Computed values

| formula | space group | case | theory | remark | result |
|---|---|---|---|---|---|
| amorphous Si3N4 with 4.3 NH2 and 4.3 NH per nm² | - | reaction [C2H3O2]* + Ru(EtCp)(NC4H4) → EtCp* + [C2H3O2]Ru(NC4H4) (Ru(EtCp)(NC4H4) = (ethylcyclopentadienyl)(pyrrolyl)ruthenium) at a full inhibitor layer of acetic acid (bound by AcOH + NH2* → C2H3O2* + NH3; 4.3 per nm²), 1.16 nm² cell, gas at 10 Pa | transition-state theory on rev-vdW-DF2//r²SCAN+rVV10 | not checked against measurements; from a constrained structure, not a true saddle; its edge-sharing tetrahedra may be unusually reactive; one patch of a glass that a learned potential made; the final products' energy is unknown; the slab has a lower form; with estimated vibrations | log10 of the site-normalised net rate (s⁻¹) at 150 °C, parallel reactions not considered -58.5; log10 of the site-normalised net rate (s⁻¹) at 250 °C, parallel reactions not considered -47.6; log10 of the site-normalised net rate (s⁻¹) at 350 °C, parallel reactions not considered -40.3 |
| the reaction Ni(acac)2* + H* → Ni(acac)* + Hacac* on Al/Ni-terminated NiAl(110) | - | Hacac: acetylacetone (enol), acac: acetylacetonate | r²SCAN+rVV10//rev-vdW-DF2 | the same calculation in rev-vdW-DF2 missed its lab check; only an estimate, as no saddle converged | energy barrier measured from the isolated adsorbed reactants 1.47 eV |
| GaN | P6<sub>3</sub>mc | arsenic on the nitrogen sublattice at a threading screw dislocation with b = [0001], Burgers vector [0001], line along [0001], lowest core structure found, one defect per 10.4 Å of line | HSE06 on r²SCAN geometries | not checked against measurements | thermodynamically stable defect charge state at the core, midgap Fermi level 2 e; most stable charge state in the bulk with the Fermi level at mid-gap 0.00 e; +2/+1 charge-state transition energy at the dislocation core, referenced to the bulk valence band edge 1.62 eV; +1/0 charge-state transition energy at the dislocation core, referenced to the bulk valence band edge 1.89 eV; Fermi level above the bulk VBM at which the defect in the bulk changes between charge states +1 and 0 0.36 eV |
| TiSi | Pnma | hydrogen interstitial (H<sub>i</sub>), under 1 bar of H2, if no compound forms | RPBE on rescaled r²SCAN geometries | not checked against measurements | base-10 logarithm of the solid solubility of hydrogen at 100 °C in atoms per matrix atom -8.7; base-10 logarithm of the solid solubility of hydrogen at 400 °C in atoms per matrix atom -6.5; base-10 logarithm of the solid solubility of hydrogen at 800 °C in atoms per matrix atom -5.4 |
| hydroxylated HfO<sub>2</sub> (monoclinic) (-111), 2.3 terminal + 2.3 bridging OH/nm^2 | - | reaction O-H* + Zr(NMe2)4 → O-Zr(NMe2)3* + HNMe2 (first ligand exchange), 1.31 nm² cell | RPBE//r²SCAN+rVV10 | r2SCAN+rVV10 missed its lab check on barriers | E<sub>a</sub> (relative to the adsorbed state) 0.05 eV; ΔE‡ measured from the infinitely separated reactants 0.89 eV; E<sub>b</sub>,rev referenced to the adsorbed products 0.49 eV |
| BCl<sub>3</sub> + AlH(CH<sub>3</sub>)<sub>2</sub> → BHCl<sub>2</sub> + Al(CH<sub>3</sub>)<sub>2</sub>Cl (gas-phase ligand exchange) | - | - | transition-state theory with Eckart tunneling on ωB97M-V//ωB97X-D3(BJ) | not checked against measurements; in ωB97M-V at 300 °C it's limited by collisions, so only an upper bound; overstated, as the saddle lies below the reactants | log10 per-collision reaction probability (HPL, 100 °C) 0.0; log10 per-collision reaction probability (HPL, 200 °C) 0.0; log10 per-collision reaction probability (HPL, 300 °C) 0.0; log10 per-collision reaction probability (HPL, 400 °C) 0.0 |
| second transition state in the aqueous cleavage of the Ge-O bond of GeH2(GeH3)-OH (a cluster model of germanium) by H2O2 (keeping its O-O bond) | - | 3 further explicit waters, etchant at 1 mol/L, associative path; at this point: Ge-O breaks and 2 H transfers | ωB97M-V/SMD//B3LYP-D4 | - | Wiberg index of the scissile Ge–O bond to the leaving group 0.47; intrinsic atomic orbital (IAO) charge on the Ge center 0.68 e; intrinsic atomic orbital (IAO) charge of the departing oxygen -0.89 e |
| amorphous InGaZnO<sub>4</sub> quenched at 270 K/ps | - | interstitial H (charge 0; with a neutral H atom or a hole on O) | HSE06 on r²SCAN geometries | not checked against measurements; a learned potential made the glass; such forms are almost never the stable ones; some sites aren't minima in HSE06; most sites ionize in HSE06 | square root of the second central moment of the full In, Ga and H EPR hyperfine pattern (mean over 8 sites) 23.1 mT; standard deviation σ of the entire electron paramagnetic resonance spectrum due to indium, gallium and hydrogen hyperfine splittings, smallest of 8 sites 11.8 mT; SD of the complete ESR hyperfine pattern from In, Ga and H (maximum of 8 sites) 42.8 mT; site-to-site variability (1σ) of the overall EPR envelope width, taken as a standard deviation, from In, Ga and H hyperfine structure (8 sites) 10.3 mT |
| intermediate in the aqueous cleavage of the Si-Si bond of Si(SiH3)(OH)2-SiH3 (a cluster model of silicon) by water (helped by NH3) | - | 3 further explicit waters, etchant at 1 mol/L, associative path; at this point: adduct | ωB97M-V/SMD//B3LYP-D4 | - | Wiberg bond order between the central Si and the leaving Si 0.89; intrinsic atomic orbital (IAO) charge on the Si center 1.11 e; intrinsic atomic orbital (IAO) charge of the departing silicon 0.28 e |
| first transition state in the aqueous cleavage of the Si-O bond of Si(CH3)2F-OSiH3 (a cluster model of a low-k organosilicate) by F⁻ | - | 3 further explicit waters, etchant at 1 mol/L, associative path; at this point: Si-F forms | B3LYP-D4/C-PCM | - | Si–O_LG distance (LG: leaving group) 1.659 Å; imaginary frequency (absolute value) 81 cm⁻¹; r(Si–F, forming) 2.314 Å; angle of the bond being formed to the leaving-group bond 80 degrees |
| isolated system of one neutral silicon atom and one neutral potassium atom | - | lowest electronic state found | scalar-relativistic r²SCAN | - | E(next) − E(lowest) for the electron configurations found at R = 0.8 Å 0.85 eV; E(next) − E(lowest) for the electron configurations found at R = 0.9 Å 0.74 eV; E(next) − E(lowest) for the electron configurations found at R = 1 Å 0.22 eV; E(next) − E(lowest) for the electron configurations found at R = 1.8 Å 0.83 eV; E(next) − E(lowest) for the electron configurations found at R = 2 Å 0.15 eV; E(next) − E(lowest) for the electron configurations found at R = 2.2 Å 0.51 eV |
| amorphous Ta2O5 with 4.7 OH per nm² | - | reaction O-H* + MoO2Cl2 → O-MoOCl2(OH)* at a full inhibitor layer of ethanol (bound by EtOH + OH* → C2H5O* + H2O; 4.7 per nm²), less one molecule per cell,, 1.27 nm² cell, gas at 10 Pa | transition-state theory on r²SCAN+rVV10 | not checked against measurements; one patch of a glass that a learned potential made; the product can fall back, so it assumes a further step that takes 1 s; the slab has a lower form; with estimated vibrations | log10 of the site-normalised net rate (s⁻¹) at 250 °C, parallel reactions not considered -7.5; log10 of the site-normalised net rate (s⁻¹) at 400 °C, parallel reactions not considered -8.9; log10 of the site-normalised net rate (s⁻¹) at 550 °C, parallel reactions not considered -9.8 |
| Zr substitutional at the W site of freestanding single-layer 2H-WTe<sub>2</sub> | - | - | hybrid DFT (HSE06) | a lower bound, as the guest's own compounds aren't counted; not checked against measurements | formation energy of the neutral defect (W-rich, Zr from hcp Zr) -1.61 eV; formation energy of the neutral defect (Te-rich, Zr from hcp Zr) -2.00 eV |
| gas-phase reaction MoO2Cl2(OMe2) → MoO2Cl2 + Me2O | - | - | a collision-limit estimate on CCSD(T)//PBE0-D3(BJ) | not checked against measurements | log10(k∞,max/s⁻¹) at 200 °C 12.3 |
| SiCl2I adsorbed on Si-terminated NiSi2(111) | - | - | rev-vdW-DF2 | - | net Bader charge of the adsorbate -0.24 e; ΔWF on adsorption, 1.15 nm² per adsorbate 0.21 eV; highest harmonic wavenumber of the adsorbate 525 cm⁻¹ |
| α-quartz SiO<sub>2</sub> | P3<sub>2</sub>21 | zirconium replacing silicon (Zr<sub>Si</sub>), charge -1, spin 1/2, about C2 symmetry, nucleus: Si with 4 O at 1.60 to 1.62 Å, 4.96 Å from the atom with the most spin, mean of 2 alike | hybrid DFT (HSE06) | a lower, rearranged state exists | spin density integrated over the atom's Voronoi cell 0.001 electrons |